Computed values

Calculations on Cl elimination from adsorbed SiCl4 to adsorbed SiCl3 on Si-terminated PtSi(011) (lattice axes b < a < c) carrying 10.1 Pt/nm² (1.58 nm² cell) with rev-vdW-DF2 yield a stretched Si-Cl bond length in the TS geometry (bond breaking) of 2.12 Å, an imaginary frequency of the transition state (magnitude, rigid slab) of 75 cm^-1, a net Bader charge of the adsorbate at the transition state of 0.00 e and a zero-point energy correction to the forward activation energy of -0.02 eV.
Calculations on loss of one Cl atom from adsorbed SiCl2OH to the surface, forming SiClOH* and Cl*, on Si-terminated Mo5Si3(110) with rev-vdW-DF2 yield a stretched Si-Cl bond length in the TS geometry (bond breaking) of 2.34 Å, an imaginary frequency of the transition state (magnitude, rigid slab) of 38 cm^-1, a net Bader charge of the adsorbate at the transition state of -0.44 e and a zero-point energy correction to the forward activation energy of -0.02 eV.
Calculations on the reaction SiCl4* → SiCl3* + Cl* on Si-terminated CoSi2(111) precovered with 2.7 Me-amd per nm² (1.49 nm² cell, Me-amd: N,N'-dimethylacetamidinate) with rev-vdW-DF2 (remark: the layer has a lower arrangement that the search missed; the barrier may be too low, as DFT didn't follow the whole path) yield a stretched Si-Cl bond length in the TS geometry (bond breaking) of 2.44 Å, an imaginary frequency of the transition state (magnitude, rigid slab) of 151 cm^-1, a net Bader charge of the adsorbate at the transition state of -0.79 e and a zero-point energy correction to the forward activation energy of -0.06 eV.